Cl diffusion along the coincidence interface of Ir(111) with N-terminated TiN(111) (matched at 16:13 surface cells, rotated by 13.9°, TiN strained by 0.8% and 0.8%) was studied in RPBE (remark: the same calculation in r2SCAN missed its lab check; an idealized interface), where its segregation energy relative to the most stable site in bulk Ir (negative = favourable) equals -3.68 eV.